First-principles data

Task: estimate the vdW-DF2 result for tBuOH adsorbed on bare W(110) (coverage 0.88 per nm², intact).
Answer: d_min(O_ads-W_surf) 2.34 angstrom